DFT results

GaInN2 (P4/mmm), on the lattice of GaScN2 / PBE+SOC (remark: doubtful) / density of states within about 0.2 eV of the Fermi energy: 0.090 states/eV per atom
TiW2 (Cmmm), +1.5% biaxial strain in the (001) plane / r2SCAN+rVV10 / density of states within about 0.2 eV of the Fermi energy: 0.914 states/eV per atom / E$_{strained}$ − E$_{unstrained}$: 7.068 meV/atom / mean biaxial stress (tension positive): 4.552 GPa
Heusler Rh$_2$MnSi / DFT-PBE / density of states within about 0.2 eV of the Fermi energy: 0.502 states/eV per atom / average Fermi velocity: 3.839 10⁵ m/s / spin polarization P close to the Fermi level: 11.41 % / maximum local spin moment: 3.562 μB
InVCSn (P3m1), at a pressure of 0.5 GPa / DFT (LDA) / density of states within about 0.2 eV of the Fermi energy: 0.717 states/eV per atom / average Fermi velocity: 2.465 10⁵ m/s / spin polarization P close to the Fermi level: 24.77 % / maximum local spin moment: 0.363 μB
TaWS2Se2 (P-6m2), +3% biaxial strain in the (0001) plane / r2SCAN+D3(BJ) / density of states within about 0.2 eV of the Fermi energy: 0.432 states/eV per atom / E$_{strained}$ − E$_{unstrained}$: 27.25 meV/atom / mean biaxial stress (tension positive): 6.981 GPa
Ti$_2$CN (P4/mmm) / DFT-PBEsol / density of states within about 0.2 eV of the Fermi energy: 0.309 states/eV per atom / average Fermi velocity: 6.064 10⁵ m/s
NaCl-type indium phosphide / revPBE / density of states within about 0.2 eV of the Fermi energy: 0.524 states/eV per atom / average Fermi velocity: 7.115 10⁵ m/s
CuCo$_2$AlO$_4$ (C2/m), at a pressure of 6 GPa / DFT (LDA) / density of states within about 0.2 eV of the Fermi energy: 0.316 states/eV per atom